trigonal In6Ga6Te2SSe9 in P31m was studied in LDA (remark: doubtful: it includes the strain energy of another functional's geometry), where its alloy formation enthalpy from the P3m1 parent compounds In2Ga2SSe3 and In2Ga2TeSe3 equals -5.465 meV atom⁻¹.